Calculated properties

formula	system	functional	Si IAO atomic charge [e]	intrinsic atomic orbital charge on the 8-hydroxyquinolinate ligand [e]	IAO atomic charge averaged over the oxo O atoms [e]	hydroxide ligand IAO charge [e]	IAO partial charge of the most positively charged hydrogen atom [e]
SiO2(C9H6NO)(OH)²⁻ (aq)	tetrahedral, singlet, ligand bound by 1 phenolic O; ligand, in any protonation state: 8-hydroxyquinolinate	ωB97M-V/SMD//B3LYP-D4 with no outer waters	1.77	-0.64	-1.28	-0.57	0.395